With r2SCAN shifted to the HSE06 gap, we obtain for TiP2O7 (space group P21) an onset of direct absorption at 1 per μm of 4.73 eV, a theoretical onset above band gap of 0.09 eV, an onset of direct absorption at 10 per μm of 4.86 eV, a direct absorption at 589 nm of 0.00 per μm and an efficiency of an ideal solar cell 0.5 μm thick by direct absorption of 0.0 %.

Calculations on InTiF4 (space group C2/c) with r2SCAN+U shifted to the HSE06 gap yield an onset of direct absorption at 1 per μm of 3.19 eV, a theoretical onset above band gap of 0.20 eV, an onset of direct absorption at 10 per μm of 4.70 eV, a direct absorption at 589 nm of 0.00 per μm and an efficiency of an ideal solar cell 0.5 μm thick by direct absorption of 2.8 %.

With r2SCAN shifted to the HSE06 gap, we obtain for the strontium copper cadmium fluoride SrCu2CdF8 (space group I-4) an onset of direct absorption at 1 per μm of 5.08 eV, a theoretical onset above band gap of 0.12 eV, an onset of direct absorption at 10 per μm of 5.23 eV, a direct absorption at 589 nm of 0.00 per μm and an efficiency of an ideal solar cell 0.5 μm thick by direct absorption of 0.0 %.

With r2SCAN shifted to the HSE06 gap, we obtain for Bi2MgO4 (space group C2/m) an onset of direct absorption at 1 per μm of 3.81 eV, a theoretical onset above band gap of 0.58 eV, an onset of direct absorption at 10 per μm of 4.56 eV, a direct absorption at 589 nm of 0.00 per μm and an efficiency of an ideal solar cell 0.5 μm thick by direct absorption of 0.2 %.